Calculated properties

According to r²SCAN, Cd4SeSTe2 (P2/m) has an electronic density of states at the Fermi level N(EF) of 0.223 states/eV per atom.

According to WC, Ca2TiMnO6 (P4/mmm) (remark: not the ground state) has an electronic density of states at the Fermi level N(EF) of 0.081 states/eV per atom, a spin polarization near EF of 97.65 % and a maximum local spin moment of 2.576 Bohr magnetons.

According to revPBE, Ta (Fm-3m) has an electronic density of states at the Fermi level N(EF) of 1.214 states/eV per atom and a ⟨vF⟩ of 5.538 10⁵ m/s.

At the PBEsol level, Pb2HfNbO6 (P4mm) (under an applied pressure of 9 GPa) shows an electronic density of states at the Fermi level N(EF) of 0.417 states/eV per atom and a ΔH relative to P4/mmm of 8.07 meV/atom.

According to LDA, D03 TaW3 has an electronic density of states at the Fermi level N(EF) of 0.403 states/eV per atom and a ⟨vF⟩ of 7.651 10⁵ m/s.

According to PBE, CoNi2Fe (P4/mmm) has an electronic density of states at the Fermi level N(EF) of 0.758 states/eV per atom, a ⟨vF⟩ of 3.256 10⁵ m/s, a spin polarization near EF of -59.32 % and a maximum local spin moment of 2.772 Bohr magnetons.

According to AM05, HfWN2 (P-3m1) has an electronic density of states at the Fermi level N(EF) of 0.182 states/eV per atom and a ⟨vF⟩ of 4.210 10⁵ m/s.